Simulation summary

## TiVSi4 (space group P2/c), Va(Si)^{0} (next to 5 Si, 2 Ti and 3 V), 24-atom supercell, referenced to the pure elements
WC results
remark: doubtful: it includes the strain energy of another functional's geometry
E_form: 2.3 eV

## Hf2S2SeTe (space group P3m1), v(Hf)^{0} (6-fold site), 24-atom supercell, referenced to the pure elements
PET-OMat-S (machine-learned potential) results
remark: doubtful: it includes the strain energy of another functional's geometry
E_form: 6.0 eV